DFT results

Calculations on SrBi₅ [#65] with r²SCAN+rVV10 yield a small-sphere absorption in water over the 400–700 nm range of 11 μm²/μm³ and a small-sphere absorption in water over the 700–1350 nm range of 2.8 μm²/μm³.